Computed values

crystal; space group; theory; result
La₂Cu₂O₅; Pbam; DFT (r2SCAN); "current spin polarization along the optimal direction 0.0 %; max. AM spin splitting 0.00 eV; average altermagnetic spin splitting 0.000 eV; energy by which the lowest altermagnetic ordering is favored over its best non-AM competitor -93.4 meV per magnetic atom"
Cr₂S₃; R3̄c; DFT (r2SCAN); "current spin polarization along the optimal direction 0.0 %; max. AM spin splitting 0.00 eV; average altermagnetic spin splitting 0.000 eV; energy by which the lowest altermagnetic ordering is favored over its best non-AM competitor -74.3 meV per magnetic atom"
NiMnS4; P21/c; DFT (r2SCAN); "current spin polarization along the optimal direction 0.0 %; max. AM spin splitting 0.00 eV; average altermagnetic spin splitting 0.000 eV; energy by which the lowest altermagnetic ordering is favored over its best non-AM competitor -25.1 meV per magnetic atom"
double perovskite La₂NiRuO₆; -; DFT (r2SCAN); "current spin polarization along the optimal direction 0.0 %; max. AM spin splitting 0.00 eV; average altermagnetic spin splitting 0.000 eV; energy by which the lowest altermagnetic ordering is favored over its best non-AM competitor -5.8 meV per magnetic atom"
MnCrTeO₆; Pc; r2SCAN+U; "current spin polarization along the optimal direction 0.0 %; max. AM spin splitting 0.00 eV; average altermagnetic spin splitting 0.000 eV; energy by which the lowest altermagnetic ordering is favored over its best non-AM competitor -2.9 meV per magnetic atom"
LiMo₂O₄; P4₁22; r2SCAN+U; "current spin polarization along the optimal direction 0.0 %; max. AM spin splitting 0.00 eV; average altermagnetic spin splitting 0.000 eV; energy by which the lowest altermagnetic ordering is favored over its best non-AM competitor -0.4 meV per magnetic atom"
CsTi2Cl7; I41/amd; r2SCAN+U+rVV10; "current spin polarization along the optimal direction 0.0 %; max. AM spin splitting 0.00 eV; average altermagnetic spin splitting 0.000 eV; energy by which the lowest altermagnetic ordering is favored over its best non-AM competitor -7.4 meV per magnetic atom"
Sr₂MnRuO₆; I4/m; DFT (r2SCAN); "current spin polarization along the optimal direction 0.0 %; max. AM spin splitting 0.00 eV; average altermagnetic spin splitting 0.000 eV"
Fe(SO₄)F; C2/c; r2SCAN+U; "current spin polarization along the optimal direction 0.0 %; max. AM spin splitting 0.00 eV; average altermagnetic spin splitting 0.000 eV; energy by which the lowest altermagnetic ordering is favored over its best non-AM competitor -5.1 meV per magnetic atom"
CaMnCl₄; I4₁/a; r2SCAN+U; "current spin polarization along the optimal direction 0.0 %; max. AM spin splitting 0.00 eV; average altermagnetic spin splitting 0.000 eV"
alpha-NaMnO₂; -; r2SCAN+U; "current spin polarization along the optimal direction 0.0 %; max. AM spin splitting 0.00 eV; average altermagnetic spin splitting 0.000 eV"
MnCrF₅; C2/c; r2SCAN+U; "current spin polarization along the optimal direction 0.0 %; max. AM spin splitting 0.00 eV; average altermagnetic spin splitting 0.000 eV; energy by which the lowest altermagnetic ordering is favored over its best non-AM competitor -1.9 meV per magnetic atom"
K₂OsBr₆; P2₁/c; r2SCAN+rVV10; "current spin polarization along the optimal direction 0.0 %; max. AM spin splitting 0.00 eV; average altermagnetic spin splitting 0.000 eV; energy by which the lowest altermagnetic ordering is favored over its best non-AM competitor -16.4 meV per magnetic atom"
KCu₂F₆; Ima2; DFT (r2SCAN); "current spin polarization along the optimal direction 0.0 %; max. AM spin splitting 0.00 eV; average altermagnetic spin splitting 0.000 eV; energy by which the lowest altermagnetic ordering is favored over its best non-AM competitor -6.8 meV per magnetic atom"
CsMn₂AsPo; P4/mmm; r2SCAN+rVV10; "current spin polarization along the optimal direction 0.0 %; max. AM spin splitting 0.00 eV; average altermagnetic spin splitting 0.000 eV; energy by which the lowest altermagnetic ordering is favored over its best non-AM competitor -1.1 meV per magnetic atom"
FeCrO₄; I4₁md; r2SCAN+U; "current spin polarization along the optimal direction 0.0 %; max. AM spin splitting 0.00 eV; average altermagnetic spin splitting 0.000 eV; energy by which the lowest altermagnetic ordering is favored over its best non-AM competitor -128.6 meV per magnetic atom"
Sm2MnCrO6; P21/c; DFT (r2SCAN); "current spin polarization along the optimal direction 0.0 %; max. AM spin splitting 0.00 eV; average altermagnetic spin splitting 0.000 eV; energy by which the lowest altermagnetic ordering is favored over its best non-AM competitor -3.1 meV per magnetic atom"
double perovskite LiLa₂ReO₆; -; DFT (r2SCAN); "current spin polarization along the optimal direction 0.0 %; max. AM spin splitting 0.00 eV; average altermagnetic spin splitting 0.000 eV; energy by which the lowest altermagnetic ordering is favored over its best non-AM competitor -10.2 meV per magnetic atom"
Ba₂NiTaO₆; Fm3̄m; r2SCAN+U; "current spin polarization along the optimal direction 0.0 %; max. AM spin splitting 0.00 eV; average altermagnetic spin splitting 0.000 eV"
KOs₂O₆; I4₁22; r2SCAN+rVV10; "current spin polarization along the optimal direction 0.0 %; max. AM spin splitting 0.00 eV; average altermagnetic spin splitting 0.000 eV; energy by which the lowest altermagnetic ordering is favored over its best non-AM competitor -2.2 meV per magnetic atom"
CoO; P4₂/mnm; r2SCAN+U; "current spin polarization along the optimal direction 0.0 %; max. AM spin splitting 0.00 eV; average altermagnetic spin splitting 0.000 eV; energy by which the lowest altermagnetic ordering is favored over its best non-AM competitor -16.1 meV per magnetic atom"
MnFeCoAs; I4₁/amd; DFT (r2SCAN); "current spin polarization along the optimal direction 32 %; max. AM spin splitting 0.55 eV; average altermagnetic spin splitting 0.095 eV; energy by which the lowest altermagnetic ordering is favored over its best non-AM competitor 8.4 meV per magnetic atom"
TlNi₂Se₂; I4/mmm; DFT (r2SCAN); "current spin polarization along the optimal direction 0.0 %; max. AM spin splitting 0.00 eV; average altermagnetic spin splitting 0.000 eV"
CuO; P4₂/m; DFT (r2SCAN); "current spin polarization along the optimal direction 0.0 %; max. AM spin splitting 0.00 eV; average altermagnetic spin splitting 0.000 eV"
RbMnF₄; P2₁/c; DFT (r2SCAN); "current spin polarization along the optimal direction 0.0 %; max. AM spin splitting 0.00 eV; average altermagnetic spin splitting 0.000 eV; energy by which the lowest altermagnetic ordering is favored over its best non-AM competitor -25.1 meV per magnetic atom"
Cu2MnF6; P21/c; r2SCAN+U; "current spin polarization along the optimal direction 0.0 %; max. AM spin splitting 0.00 eV; average altermagnetic spin splitting 0.000 eV; energy by which the lowest altermagnetic ordering is favored over its best non-AM competitor -0.4 meV per magnetic atom"
GeV4S8; F-43m; DFT (r2SCAN); "current spin polarization along the optimal direction 0.0 %; max. AM spin splitting 0.00 eV; average altermagnetic spin splitting 0.000 eV; energy by which the lowest altermagnetic ordering is favored over its best non-AM competitor -9.8 meV per magnetic atom"
BaFeIO₆; P312; DFT (r2SCAN); "current spin polarization along the optimal direction 0.0 %; max. AM spin splitting 0.00 eV; average altermagnetic spin splitting 0.000 eV"
double perovskite La₂CoIrO₆; -; r2SCAN+U; "current spin polarization along the optimal direction 0.0 %; max. AM spin splitting 0.00 eV; average altermagnetic spin splitting 0.000 eV; energy by which the lowest altermagnetic ordering is favored over its best non-AM competitor -10.5 meV per magnetic atom"
CrV₂F₆; P2₁/c; r2SCAN+U+rVV10; "current spin polarization along the optimal direction 0.0 %; max. AM spin splitting 0.00 eV; average altermagnetic spin splitting 0.000 eV; energy by which the lowest altermagnetic ordering is favored over its best non-AM competitor -3.1 meV per magnetic atom"
CuCrO(PO₄); C2/c; DFT (r2SCAN); "current spin polarization along the optimal direction 0.0 %; max. AM spin splitting 0.00 eV; average altermagnetic spin splitting 0.000 eV; energy by which the lowest altermagnetic ordering is favored over its best non-AM competitor -5.0 meV per magnetic atom"
MnAsO₄; P2₁/c; r2SCAN+U; "current spin polarization along the optimal direction 0.0 %; max. AM spin splitting 0.00 eV; average altermagnetic spin splitting 0.000 eV; energy by which the lowest altermagnetic ordering is favored over its best non-AM competitor -24.5 meV per magnetic atom"